DFT results

crystal	symmetry	theory	shear modulus [GPa]	Young's modulus [GPa]	experiment
cesium tantalum telluride CsTa6Te12	P-1	r²SCAN+rVV10	11	28	-
cobalt vanadium nitride Co2VN3	Imm2	DFT-r2SCAN	54	145	-
strontium magnesium germanide SrMgGe	P4/nmm	DFT-r2SCAN	34	80	-
scandium hafnium nitride Sc8Hf2N9	R-3m	DFT-r2SCAN	156	374	-
lanthanum zirconium tantalum oxide LaZrTaO6	Pna21	DFT-r2SCAN	81	209	-
Hf-Mn compound HfMn	Pm-3m	DFT-r2SCAN	18	50	-
strontium zirconium oxide Sr6ZrO8	Fm-3m	DFT-r2SCAN	59	145	-
LiAgHgGeSe4	I-4	r²SCAN+rVV10	14	38	-
Co2ZrGe	Fm-3m	DFT-r2SCAN	77	201	-
RbNbTeO6	Imma	r²SCAN+rVV10	91	219	-
tetragonal Mg2TiO4	-	r²SCAN+U	79	204	-
MnGa3Nb11MoO36	P1	DFT-r2SCAN	56	142	-
cadmium beryllium telluride CdBeTe2	P-4m2	DFT-r2SCAN	22	58	-
Sr2TiGeO6	P4/mmm	DFT-r2SCAN	128	315	-
Yb2C	P-3m1	DFT-r2SCAN	15	39	-
Hf4Ir2Pd2Sn2SbAs	Pm	DFT-r2SCAN	55	147	-
niobium germanide Nb2Ge	Pnma	DFT-PBEsol	100	256	-
Sc6As5Se	R3m	DFT-r2SCAN	61	149	-
Hf6Cd4Tl2N3	C2/m	DFT-r2SCAN	64	162	-
CaAs2O6	P63/mcm	DFT-r2SCAN	65	167	-
mercury niobium oxide Hg2Nb2O7	Fd-3m	DFT-PBEsol	69	181	-
rubidium palladium iodide Rb8PdI6	Pm-3m	r²SCAN+rVV10	7	19	-
zinc tungsten nitride ZnWN2	P63mc	DFT-r2SCAN	133	343	-
Si13Se2	P-4m2	r²SCAN+rVV10	35	87	-
lutetium platinum copper silicide Lu7Pt16Cu8Si	P4/mmm	DFT-r2SCAN	66	177	-
lanthanum zinc oxide La10Zn6O21	Fmm2	r²SCAN+U	50	133	-
Dy15AsO24	P1	DFT-r2SCAN	61	159	-
cubic KTaO3	-	DFT-r2SCAN	135	334	shear modulus = 124 GPa, Young's modulus = 316 GPa
manganese cobalt boride MnCo2B	Pnma	DFT-r2SCAN	128	321	-
Sr3La2Te2O12	P21/c	DFT-r2SCAN	44	114	-
W8Se11S14	P-3	r²SCAN+rVV10	28	70	-
tungsten silicide W2Si3	I4/mmm	DFT-r2SCAN	75	204	-